Computed values

According to revTPSS, substitutional P on the Sb site (PSb) in SrYSb (space group I4/mmm, No. 139) (25% P doping) has a density of states within about 0.4 eV of the Fermi level of 1.017 states/eV per atom.